Simulation summary

La2PdSn3 (space group Cm) by r2SCAN => average La Bader charge 1.36 e, average Pd Bader charge -1.01 e, average Sn Bader charge -0.57 e